Calculated properties

## nickel tantalum oxide Ni4Ta2O9 (P-3c1, trigonal)
r²SCAN results
elongation of the equilibrium shape: 1.04
flatness of the equilibrium shape: 1
share of the equilibrium shape on its main form of face: 40 %
mean surface energy of the equilibrium shape: 1.20 J/m²
formation energy of a 5 nm particle: -1.961 eV per atom

## ZnSiF6 (zinc fluorosilicate) (R-3, rhombohedral)
r2SCAN+rVV10 results
elongation of the equilibrium shape: 1.1
flatness of the equilibrium shape: 1
share of the equilibrium shape on its main form of face: 90 %
mean surface energy of the equilibrium shape: 0.59 J/m²
formation energy of a 5 nm particle: -3.097 eV per atom
sphericity of the equilibrium shape: 0.84

## yttrium hafnate pyrochlore
r²SCAN results
shear modulus: 103 GPa
Young's modulus: 260 GPa

## calcium tin oxide CaSn2O3 (Pcca, orthorhombic)
HSE06 results
computed least direct gap: 2.95 eV
computed band gap with spin-orbit coupling: 2.61 eV